Compound	Symmetry	Case	Functional	Result
hexagonal CsMgCl$_3$	-	-	PBE	lowest q = 0 optical phonon frequency ν$_{opt}$ (minus sign if imaginary) 29.31 cm-1
ordered In$_{0.8}$Ga$_{0.2}$As$_{0.2}$Sb$_{0.8}$	Cm	-	MACE-MPA-0 (machine-learned potential)	lowest q = 0 optical phonon frequency ν$_{opt}$ (minus sign if imaginary) 41.05 cm-1
Ge$_7$C	Cm	-	MACE-MPA-0 (machine-learned potential)	lowest q = 0 optical phonon frequency ν$_{opt}$ (minus sign if imaginary) 68.87 cm-1
ordered Sc$_{0.5}$Ga$_{0.5}$N	R-3m	(0001) biaxial strain, ε = +0.5%	PBE	lowest q = 0 optical phonon frequency ν$_{opt}$ (minus sign if imaginary) 123.0 cm-1; direction-averaged optical dielectric constant 9.134